Computed values

r2SCAN predicts that Ca4Pd4ZnCd (C2/m) has a ΔH$_f$ of -0.7 eV per atom.

LDA predicts that frankdicksonite (barium fluoride) (relaxed from the fluorite structure) has a ΔH$_f$ of -4.1 eV per atom. In experiments on it, the formation enthalpy is -1197 kJ/mol, or -4.137 eV/atom.